Computed values

Q: What does DFT (r2SCAN) give for the (110) surface of CaLaS2 (P4/mmm) (17.2 Å film)?
A: The calculated electronic band gap is 0.00 eV.

Q: What does DFT (PBEsol) give for titanium on the scandium site (site 2 of 3) in SnIr6Sc5 (C2/m) (1 out of 10)?
A: The substitutional energy is 0.43 eV.

Q: What does r2SCAN+D3(BJ)-ATM give for GaKPo2 (101) (I4/mcm) (film thickness 11.0 Å)?
A: The calculated electronic band gap is 1.20 eV.

Q: What does DFT (r2SCAN) give for antimony on the iron site (15-fold site) in xifengite (Fe5Si3) (1 out of 20) (remark: doubtful)?
A: The total spin magnetic moment of the cell is 33.9 μB.

Q: What does optB88-vdW give for the (10-11) surface of IrRh2In4 (R-3m) (3.8 Å film) (remark: doubtful: it includes the strain energy of another functional's geometry)?
A: The γ_surf is 1.28 J/m².

Task: estimate the rev-vdW-DF2 result for lithium on the platinum site (next to 11 Pt and 1 Ti) in Pt8Ti (I4/mmm) (x_Li = 4.17%).
Answer: DOS within ~0.4 eV of E_F 0.757 states/eV per atom

Q: What does hybrid DFT (HSE06) give for silver on the palladium site in Ga2PdRhLa (I-4m2) (1 out of 5)?
A: The DOS within ~0.4 eV of E_F is 0.491 states/eV per atom.

Task: estimate the SOGGA result for copper on the nickel site (site 2 of 7) in Ni7PdGe4 (Pm) (1 out of 14).
Answer: substitutional energy 0.66 eV

Q: What does DFT (r2SCAN) give for HfNiAs2 (Pnma)?
A: The DOS within ~0.4 eV of E_F is 0.453 states/eV per atom.

Task: estimate the SOGGA result for Br substituting for S (site 1 of 2) in Zn3S2Te (Cc) (1 in 12).
Answer: calculated widest gap in the density of states around E_F 1.326 eV and calculated energy gap between occupied and unoccupied states 0.000 eV

Q: What does DFT (LDA) give for Hf3ZrIr4Sb4 (P-42m)?
A: The heat of formation is -0.66 eV per atom.

Task: estimate the HSEsol result for Ru4IrNiAl6 (P4mm).
Answer: DOS within ~0.4 eV of E_F 0.384 states/eV per atom